MnGa2Al6 [P-6, No. 174] by SCAN (remark: doubtful: it includes the strain energy of another functional's geometry) → E − E(P-62m order, 0% unlike pairs) 63.94 meV atom⁻¹